Calculated properties

r2SCAN+rVV10 gives a Cu3Al(001)/AlN(11-20) stack, coincidence cell 2 a minimum interfacial distance of 1.91 Å and an interface dipole of 0.457 eV.
r2SCAN+rVV10 gives a Ti3Al(0001)/BAs(111)A stack, coincidence cell 3 a minimum interfacial distance of 2.15 Å and an interface dipole of 0.440 eV.
r2SCAN+rVV10 gives an In(110)/Ca3Ti2O7(100) stack a minimum interfacial distance of 2.30 Å and an interface dipole of 2.14 eV.
r2SCAN+rVV10 predicts that a NiTe2(0001)/hexagonal BN(0001) stack has a minimum interfacial distance of 3.60 Å and an interface dipole of 0.329 eV.